1. HfTi2N3 (P-3m1): MS2 mean density of states in a window of roughly ±0.4 eV centred on E_F 0.371 states/eV per atom
2. SrAg2 (Imma), point defect La_Sr, x_La = 12.5%: GGA-PBEsol mean density of states in a window of roughly ±0.4 eV centred on E_F 0.457 states/eV per atom
3. PdAuAg2 (Pmm2): GGA-PBEsol mean density of states in a window of roughly ±0.4 eV centred on E_F 0.338 states/eV per atom
4. L21 Ni2ZnGe: revPBE mean density of states in a window of roughly ±0.4 eV centred on E_F 0.502 states/eV per atom
5. W3Mo5N8 (Cm): r2SCAN+SOC mean density of states in a window of roughly ±0.4 eV centred on E_F 0.347 states/eV per atom
6. Si2CGe (P3m1), point defect Si_Ge⁰ (site 2 of 2), 32-atom supercell: GGA-PBEsol mean density of states in a window of roughly ±0.4 eV centred on E_F 0.194 states/eV per atom
7. Ca2AuAgSb4 (P-4m2), neutral Au vacancy, 32-atom cell: r²SCAN mean density of states in a window of roughly ±0.4 eV centred on E_F 0.505 states/eV per atom
8. Sn3Si (P-4m2): GGA-PBE mean density of states in a window of roughly ±0.4 eV centred on E_F 0.436 states/eV per atom